DFT results

Calculations on Sr₂Y₃N₃H₄ [I4/mmm] with G0W0 from r2SCAN yield a G0W0 onset of fast impact ionisation for electrons of 6.8 eV, a calculated G₀W₀ bandgap E_g entering the impact ionisation rates of 1.53 eV, an onset energy of fast impact ionization for holes (G0W0) of 12.0 eV and a hot-electron lifetime 15 eV above the conduction band edge (G0W0) of 0.59 fs.
With r2SCAN meta-GGA, we obtain for C₁₄H₃F₄ [P6̄] a mean atomic volume of 10.0 A^3/atom.
With r2SCAN+rVV10, we obtain for WMoTe₂S₂ [Pmc2₁] a total magnetic moment per atom of 0.00 μB per atom.
With r2SCAN meta-GGA, we obtain for wolframite-type ScTaO4 [P2/c] a density ρ of 6.89 g cm⁻³, a ΔE vs. competing phases of -71 meV atom⁻¹ and a crystal binding energy relative to isolated atoms of 7.37 eV/atom.